Calculations on KAgN2S6 (R3m) with hybrid DFT (HSE06) (remark: doubtful: it includes the strain energy of another functional's geometry) yield a ΔH_mix relative to KNS3 (R3m) and AgNS3 (R3m) of 20.42 meV atom⁻¹.